First-principles data

In(OH)2(H2O)–NHIn(OH)2(H2O) + H3O⁺(aq) (In–N acid hydrolysis, InN cluster model) (hydrolysis reaction, 3 additional explicit waters, etchant concentration 1 mol/L) was studied in ωB97M-V/SMD//B3LYP-D4 (remark: this method missed its lab check; the metal has fewer neighbors than in many solids, so may react far more easily than its film; the metal may hold too few waters; ωB97M-V's barriers on metals are below measured ones; forms with a further bridge, which can be much lower, were left out), where its gas-phase electronic part of the Gibbs energy barrier at 25 °C equals 92.8 kJ/mol, its continuum solvation part of the Gibbs energy barrier at 25 °C equals -7.3 kJ/mol, its zero-point part of the Gibbs energy barrier at 25 °C equals -5.5 kJ/mol, its thermal enthalpy part of the Gibbs energy barrier at 25 °C equals 1.0 kJ/mol and its entropic (-TΔS) part of the Gibbs energy barrier at 25 °C equals -2.8 kJ/mol.

layered hexagonal AlN alloyed with Ca and Ti (8.33% and 8.33% of the cation sublattice, respectively), flat layers imposed (in-plane cell vectors of the wurtzite phase's (0001) plane scaled by +3% biaxial strain, one special quasi-random Al40Ca4Ti4N48 cell) was studied in GGA-PBEsol (remark: not checked against measurements), where its lattice constant a equals 3.283 Å and its lattice constant c equals 4.327 Å.

The etch step Br2(g) → Br (on a further Si) + Br (on a further Si), with the surface's Si-Si parted (the first reaction of Br2 near the Si-Si back bond of (*Si)SiF3; once the site has reacted with 2 F2) on Si(100)-(2×1), with one F on each dimer atom (1.18 nm² cell) was studied in r2SCAN+rVV10, where its Br-Br distance at the transition state (a bond that the reaction breaks) equals 2.35 Å.

Ta on Zr's site next to Y on Zr's site in monoclinic ZrO2 (P21/c) (charge +1, spin 1/2, about C1 symmetry, nucleus: O with 3 Zr at 2.03 to 2.18 Å, 2.77 Å from the atom with the most spin) was studied in PBEsol on HSE06 geometries, where its isotropic ¹⁷O hyperfine coupling a equals -5.94 MHz, its axial ¹⁷O hyperfine coupling b (A∥ = a + 2b) equals -12.8 MHz, its quadrupole coupling eQVzz/h of ¹⁷O equals -1.39 MHz and its net spin on the atom (in its Voronoi cell) equals 0.083 electrons.

an Mg atom inserted into amorphous WO3 (EF = (E_VBM + E_CBM)/2) was studied in DD-PBE0 on r2SCAN geometries (remark: not checked against measurements; a learned potential made the glass), where its most stable charge state equals 2 e.

a freestanding (100)-oriented HfO2 thin film 6 cation layers thick, cut from the ferroelectric orthorhombic Pca2_1 phase (polar along c, each face carrying 1 × 2 Cl in place of 1 O per 25 Å²) was studied in LDA on r2SCAN+rVV10 geometries (remark: not checked against measurements; the bare film is only metastable), where its energy change from the bare film (per O replaced by 2 Cl, taking up HCl and giving off H2O, negative if favorable) equals -1.330 eV.

Within transition-state theory on RPBE//r2SCAN+rVV10, the reaction GeH4(g) → GeH3* + H* (dissociative adsorption; GeH3 goes to the In atom and H to the P atom) at the two atoms of one dimer (bare In and bare P) on clean InP(001)-2×4 with mixed dimers (2.77 nm² cell) (remark: r2SCAN+rVV10 missed its lab check on barriers) is found to have a log10 of the rate of crossing the barrier in s⁻¹ (from the gas at 1 Torr, per free site, 400 °C) of -3.0, a log10 of the rate of crossing the barrier in s⁻¹ (from the gas at 1 Torr, per free site, 550 °C) of -1.6 and a log10 of the rate of crossing the barrier in s⁻¹ (from the gas at 1 Torr, per free site, 700 °C) of -0.7.

Within HSE06 on r2SCAN geometries, an O atom (bonded to 3 Ga; 2.65 Å from the defect) at interstitial H (charge -1; as H on metal; nearest metals Ga at 1.5 Å, Ga at 3.0 Å, Ga at 3.0 Å, Ga at 3.2 Å and Ga at 3.3 Å) in In-Ga-O in the amorphous phase (In:Ga at. ratio 1:5) (remark: such values missed their lab check; a learned potential made the glass; usually not the lowest form at this charge) is found to have a quadrupole coupling C_Q of ¹⁷O of 5.70 MHz.

Within r2SCAN+rVV10, a surface O atom (bonded to Zn and Ga, and to Ta of the adsorbate; 0.5 Å below the adsorbate-free surface's top heavy atom) beside the adsorbed product of the step O-H* + O-Ta(NMe2)4* → (O)2Ta(NMe2)3* + HNMe2 (earlier: Ta(NMe2)5 binds at O-H and loses NMe2 as HNMe2) on amorphous InGaZnO4 with a surface OH density of 6.9 nm⁻² (coverage 0.86 × 10¹⁴ cm⁻²) (remark: one small patch, and a learned potential made the glass; the surface is metastable, as it has a lower form; the product may have lower forms) is found to have a bond length O-Zn of 1.94 Å, a bond length O-Ga of 2.02 Å and a bond length O-Ta (to the adsorbate) of 2.02 Å.

Within harmonic transition-state theory on RPBE//rev-vdW-DF2, Ir(acac)(CO)2* → Ir(acac)(CO)* + CO* on Ir(211) with 7.7 NH nm⁻² preadsorbed (1.82 nm² cell, acac: acetylacetonate) (remark: the barrier may be far too high, as the path may not begin at the reactant's lowest pose; the surface itself rearranges; the layer rearranges into a higher form than its reference, and a lower one may exist; may be too fast, as any rise to the separated fragments isn't counted) is found to have a log10 of the reaction probability per collision from the gas (300 °C, if the layer doesn't block it) of -20.6.

Within r2SCAN+rVV10, a neutral O atom on As's site in clean AlAs(110) (1.36 nm² cell) (remark: this method missed its lab check; includes a rearrangement of the surface; the dopant has lost some of that site's bonds) is found to have a segregation energy from the sixth atomic layer to the top atomic layer (negative if favourable) of -1.12 eV, a segregation energy from the sixth atomic layer to the second atomic layer (negative if favourable) of -0.67 eV, a segregation energy from the sixth atomic layer to the third atomic layer (negative if favourable) of 0.00 eV and a segregation energy from the sixth atomic layer to the fourth atomic layer (negative if favourable) of 0.01 eV.

Within PW6B95-D3(BJ)//ωB97X-D3(BJ), the gas-phase oxidative addition Ru(CH2CHCHCH2)(CO)2 + CH4 → RuH(CH2CHCHCH2)(CH3)(CO)2 (remark: the same calculation in ωB97M-V missed its lab check on transition metals' reaction enthalpies; a species has a lower, rearranged form; the path may end in a higher isomer of the product) is found to have a reaction enthalpy at 298 K of 47.7 kJ/mol.